DFT results

According to PBEsol, Ga2Al4Sb3As3 (space group P3m1) has a modulus of rigidity (Hill average) of 33.13 GPa, a Hill-averaged Young's modulus of 84.11 GPa, a single-crystal elastic constant C11 of 109.5 GPa, a single-crystal elastic constant C12 of 41.16 GPa and a single-crystal elastic constant C13 of 29.25 GPa. At the PET-OMat-S (machine-learned potential) level, Cs2CaZn2Te4 (space group #12) shows a modulus of rigidity (Hill average) of 10.27 GPa, a Hill-averaged Young's modulus of 25.88 GPa, a Poisson's ratio (Hill) of 0.260, a polycrystalline P-wave velocity of 2.599 km s⁻¹, a polycrystalline shear wave velocity of 1.480 km s⁻¹ and a θD from the mean sound velocity of 146.6 K.